Calculated properties

crystal  case  functional  remark  result
amorphous Si₃N₄ with surface densities of 4.3 NH₂ and 4.3 NH per nm²  reaction FC6H4NH2 → C6H5FN* + H* (by N-H scission, opening one of the surface's Si-N bonds), 1.16 nm² cell, gas at 10 Pa  transition-state theory on optB88-vdW//r2SCAN+rVV10  r2SCAN+rVV10 missed its lab check on sticking probabilities; a lower path may exist; its edge-sharing tetrahedra may be unusually reactive; one patch of a glass that a learned potential made; the adsorbed and transition states count from slightly different forms of the surface; the slab has a lower form  Arrhenius activation energy of the surface reaction starting from the adsorbed state at 250 °C 1.49 eV; log10(k/s⁻¹) from the adsorbed state at 250 °C -2.2; log10 of the forward rate per site in s⁻¹ at 250 °C, ignoring the reverse reaction -6.8
OH-terminated amorphous HfO₂ (6.7 OH nm⁻²)  reaction O-H* + BuCN → O-(BuCN·H)* (BuCN = pentanenitrile), 1.19 nm² cell, gas at 10 Pa  transition-state theory on rev-vdW-DF2//r2SCAN+rVV10  this method missed its lab check on sticking probabilities; one patch of a glass that a learned potential made  Arrhenius activation energy of the surface reaction starting from the adsorbed state at 250 °C 1.22 eV; log10(k/s⁻¹) from the adsorbed state at 250 °C -1.2; log10(k_−1/s⁻¹) for the reverse step at 250 °C 1.0; log10 of the forward rate per site in s⁻¹ at 250 °C, ignoring the reverse reaction -6.3
methylated amorphous SiO2 (a model of SiOCH), with 2.8 Si-CH3 and 1.4 OH per nm²  reaction O-H* + Ru(EtCp)(dmpd) → O-Ru(EtCp)* + Hdmpd (Ru(EtCp)(dmpd) = (2,4-dimethylpentadienyl)(ethylcyclopentadienyl)ruthenium), 1.45 nm² cell, gas at 10 Pa  transition-state theory on optB88-vdW//r2SCAN+rVV10  r2SCAN+rVV10 missed its lab check on sticking probabilities; one patch of a glass that a learned potential made; the saddle may be that of another motion; the slab may have a lower form  Arrhenius activation energy of the surface reaction starting from the adsorbed state at 250 °C 1.25 eV; log10(k/s⁻¹) from the adsorbed state at 250 °C 0.9; log10(k_−1/s⁻¹) for the reverse step at 250 °C 3.9; log10 of the forward rate per site in s⁻¹ at 250 °C, ignoring the reverse reaction -2.9
clean W(110) surface  reaction MoOF4 → MoF4* + O* at a full inhibitor layer of acetic acid (bound by AcOH → C2H3O2* + ½ H2; 7.4 per nm²), 1.48 nm² cell, gas at 10 Pa  transition-state theory on r2SCAN+rVV10  not checked against measurements; each molecule is taken to wait as the bound ion; from a constrained structure, not a true saddle; the adsorbed precursor is ionized, so this holds only at about one per cell; the inhibitors move aside, over an unknown barrier; with estimated vibrations  Arrhenius activation energy of the surface reaction starting from the adsorbed state at 400 °C 2.02 eV; log10 of the frequency factor for reaction of the adsorbed molecule in s⁻¹ at 400 °C 10.7; log10(k/s⁻¹) from the adsorbed state at 400 °C -4.5; log10 of the forward rate per site in s⁻¹ at 400 °C, ignoring the reverse reaction -6.1
clean Ru(0001) surface  reaction RuCp2 → C10H9Ru* + H* (by C-H scission; RuCp2 = bis(cyclopentadienyl)ruthenium) at a full inhibitor layer of bis(dimethylamino)dimethylsilane (bound by SiMe2(NMe2)2 → SiC6H17N2* + ½ H2; 1.9 per nm²), less one molecule per cell,, 1.57 nm² cell, gas at 10 Pa  transition-state theory on rev-vdW-DF2//r2SCAN+rVV10  not checked against measurements; from a constrained structure, not a true saddle; the top may be a constrained point on the way into the layer; with estimated vibrations  Arrhenius activation energy of the surface reaction starting from the adsorbed state at 250 °C 0.33 eV; log10(k/s⁻¹) from the adsorbed state at 250 °C 9.1; log10(k_−1/s⁻¹) for the reverse step at 250 °C 2.6; log10 of the reaction probability at 250 °C -0.1
OH-terminated amorphous Al₂O₃ (7.2 OH nm⁻²)  reaction O-H* + WF6 → O-WF5* + HF at a full inhibitor layer of acetic acid (bound by AcOH + OH* → C2H3O2* + H2O; 5.4 per nm²), 1.11 nm² cell, gas at 10 Pa  transition-state theory on rev-vdW-DF2//r2SCAN+rVV10  not checked against measurements; an unconfirmed saddle; one patch of a glass that a learned potential made; the reference layer relaxed to a lower form; the slab has a lower form; with estimated vibrations  Arrhenius activation energy of the surface reaction starting from the adsorbed state at 400 °C 2.57 eV; log10(k/s⁻¹) from the adsorbed state at 400 °C -6.0; log10 of the reaction probability at 400 °C -22.4
bare (100) face of TiN  reaction EtSH → SEt* + H* (by S-H scission, on the surface's metal atoms; EtSH = ethanethiol), 1.16 nm² cell, gas at 10 Pa  transition-state theory on r2SCAN+rVV10  this method missed its lab check on sticking probabilities; a structure isn't fully relaxed  Arrhenius activation energy of the surface reaction starting from the adsorbed state at 250 °C 0.48 eV; log10 of the frequency factor for reaction of the adsorbed molecule in s⁻¹ at 250 °C 13.0; log10(k/s⁻¹) from the adsorbed state at 250 °C 8.4; log10(k_−1/s⁻¹) for the reverse step at 250 °C 4.0; log10 of the reaction probability at 250 °C -0.9
clean Mo(110) surface  reaction Hf(NMe2)4 → C8H23HfN4* + H* (by C-H scission; Hf(NMe2)4 = tetrakis(dimethylamido)hafnium) at a full inhibitor layer of acetylacetone (enol) (bound by Hacac → C5H7O2* + ½ H2; 3.3 per nm²), less one molecule per cell,, 1.54 nm² cell, gas at 10 Pa  transition-state theory on r2SCAN+rVV10  not checked against measurements; from a constrained structure, not a true saddle; with estimated vibrations  Arrhenius activation energy of the surface reaction starting from the adsorbed state at 250 °C 0.62 eV; log10 of the frequency factor for reaction of the adsorbed molecule in s⁻¹ at 250 °C 9.1; log10(k/s⁻¹) from the adsorbed state at 250 °C 3.1; log10(k_−1/s⁻¹) for the reverse step at 250 °C 4.4; log10 of the reaction probability at 250 °C -9.1
clean Cu(111) surface  reaction [C4H9S]* + Hf(MeCp)2Me(OMe) → Me* + [C4H9S]Hf(MeCp)2(OMe)* (Hf(MeCp)2Me(OMe) = methoxo(methyl)bis(methylcyclopentadienyl)hafnium) at a full inhibitor layer of butanethiol (bound by BuSH → C4H9S* + ½ H2; 6.1 per nm²), 1.48 nm² cell, gas at 10 Pa  transition-state theory on rev-vdW-DF2//r2SCAN+rVV10  not checked against measurements; a higher saddle may lie on the way; an inhibitor lifts off the surface, over an unknown barrier; from a constrained structure, not a true saddle; includes a rearrangement of the surface; the top may be a constrained point on the way into the layer; with estimated vibrations  Arrhenius activation energy of the surface reaction starting from the adsorbed state at 250 °C 2.19 eV; log10(k/s⁻¹) from the adsorbed state at 250 °C -9.6; log10 of the forward rate per site in s⁻¹ at 250 °C, ignoring the reverse reaction -20.5
Cu2O(100) with 5.6 bridging OH per nm² (a model of copper's native oxide)  reaction O-H* + Hf(NMe2)4 → O-Hf(NMe2)3* + HNMe2 (Hf(NMe2)4 = tetrakis(dimethylamido)hafnium) at a full inhibitor layer of bis(dimethylamino)dimethylsilane (bound by SiMe2(NMe2)2 + H* → SiC4H12N* + C2H7N; 1.4 per nm²), 1.43 nm² cell, gas at 10 Pa  transition-state theory on optB88-vdW//r2SCAN+rVV10  not checked against measurements; an unconfirmed saddle; with estimated vibrations  Arrhenius activation energy of the surface reaction starting from the adsorbed state at 250 °C 0.63 eV; log10(k/s⁻¹) from the adsorbed state at 250 °C 3.8; log10(k_−1/s⁻¹) for the reverse step at 250 °C 2.7; log10 of the reaction probability at 250 °C -5.5